Calculations on the reaction In(CH3COO)3* → In vacancy + In(CH3COO)3(g) at a top In atom (originally bonded to 3 O and 3 F) on fluorine-terminated bixbyite-type In₂O₃(111) with a F surface density of 3.4 nm⁻² (in-plane supercell area: 1.78 nm2) with ωB97M-V//r2SCAN+rVV10 (remark: not checked against measurements; a state may be metastable) yield an E_des of the etch product of 5.82 eV.